At the revTPSS level, CaMgC2N4 [P2/m] (remark: doubtful: it includes the strain energy of another functional's geometry) shows an energy of mixing from MgCN2 and CaCN2 in the R-3m structure of 27.39 meV/atom.